MACE-MPA-0 (machine-learned potential) run on Ga2Si2O7 (C2/c) finished: Debye temperature ΘD from the average sound velocity = 590.4 K
r2SCAN meta-GGA run on In2GaN3 (P3m1) finished: Debye temperature ΘD from the average sound velocity = 429.9 K
PET-OMAD-S (machine-learned potential) run on GeSi11 (C2) finished: Debye temperature ΘD from the average sound velocity = 530.8 K
r2SCAN meta-GGA run on ordered AlAs0.5P0.5 (P-4m2) finished: Debye temperature ΘD from the average sound velocity = 471.1 K
DFT (PBE) run on Nb2CrSi6 (C222) finished: Debye temperature ΘD from the average sound velocity = 691.5 K
DFT (PBE) run on Ga2InN3 (Immm) finished: Debye temperature ΘD from the average sound velocity = 568.2 K
DFT (PBE) run on HfTi5N6 (P-1) (remark: doubtful: it relaxed to a cell whose proportions differ from the given one's by over 8%) finished: Debye temperature ΘD from the average sound velocity = 773.5 K
DFT (PBEsol) run on In3PAs2 (Pmm2) finished: Debye temperature ΘD from the average sound velocity = 251.5 K
r2SCAN meta-GGA run on fcc Co finished: Debye temperature ΘD from the average sound velocity = 511.8 K [lab value: Debye temperature = 410 K (cubic)]
SevenNet-0 (machine-learned potential) run on In3PAsSb (Cm) finished: Debye temperature ΘD from the average sound velocity = 181.4 K
RPBE run on CaMg2Bi2 (P-3m1) finished: Debye temperature ΘD from the average sound velocity = 210.6 K
SevenNet-l3i5 (machine-learned potential) run on SrPbSn2O6 (Pmn21) finished: Debye temperature ΘD from the average sound velocity = 414.4 K
MACE-MPA-0 (machine-learned potential) run on Al4P3As (Cm) finished: Debye temperature ΘD from the average sound velocity = 477.9 K
DFT (PBEsol) run on ordered CdS0.6Se0.4 (I-4m2) finished: Debye temperature ΘD from the average sound velocity = 202.4 K
DFT-LDA run on VO2 (Fm-3m) finished: Debye temperature ΘD from the average sound velocity = 768.6 K [lab value: VO2 (phase not stated): Debye temperature = 700 K (powder, calorimetric, insulating phase, evaluated at 150 K)]
SevenNet-l3i5 (machine-learned potential) run on cubic RbNiF3 finished: Debye temperature ΘD from the average sound velocity = 409.8 K [lab value: RbNiF3 (P63/mmc): Debye temperature = 325 K (single crystal, calorimetric, low temperature, lattice part after subtracting calculated spin-wave specific heat, ac calorimetry)]